AgIn [C2/m, monoclinic] by DFT-LDA -> density of states within about 0.2 eV of the Fermi energy 0.334 states/eV per atom, avg. Fermi velocity v_F 11.79 10⁵ m/s
PbCdTe2 [R3m, rhombohedral] by r2SCAN+D3(BJ) -> average electron effective mass 0.29 m_e
L10 NiPt(110) surface [P4/mmm, tetragonal], d_slab = 3.8 Å by DFT (PBEsol) -> density of states within about 0.2 eV of the Fermi energy 1.583 states/eV per atom, spin polarization P close to the Fermi level -48.55 %, maximum site-projected spin moment 0.777 Bohr magnetons
InGaSe2 [P3m1], Fe substituting for Ga (site 1 of 2), 1 in 8 by optB88-vdW (remark: doubtful: the moment doesn't fit the electron count, so bands are partly filled on this k-mesh) -> total spin moment per cell 3.443 Bohr magnetons, maximum site-projected spin moment 3.167 Bohr magnetons
SnO2 [P3121], (0001) surface, 10.4 Å film by RPBE -> electron affinity χ 5.1 eV [measured: SnO2 (P42/mnm): electron affinity = 4.8 eV]
RhPtAl2 [P4/mmm], (110) surface, 4.4 Å film by DFT (PBE) -> density of states within about 0.2 eV of the Fermi energy 0.521 states/eV per atom
Cu2InGaO4 [P-3m1, trigonal], Pt_{Cu}, substitution level 1/8 by r2SCAN meta-GGA -> total spin moment per cell 1 Bohr magnetons, maximum site-projected spin moment 0.202 Bohr magnetons
GaPO4(100) surface [I-4, tetragonal], d_slab = 4.9 Å by DFT (PBEsol) -> electron affinity χ 5.2 eV
Sn3Si7 [Cm, monoclinic], V_{Si} (q = 0) (site 1 of 7), 30 atoms per supercell by DFT (PBEsol) -> calculated E_gap (HOMO-LUMO) 0.000 eV
NbO [Pm-3m, cubic] by DFT (PBEsol) -> density of states within about 0.4 eV of the Fermi energy 0.401 states/eV per atom
W3MoSi8 [Cmmm], (010) surface, 7.9 Å film by DFT (PBE) -> workfunction 4.5 eV
CsCNO [Pnma], (100) surface, 3.9 Å film by DFT (PBEsol) -> electron affinity χ 1.3 eV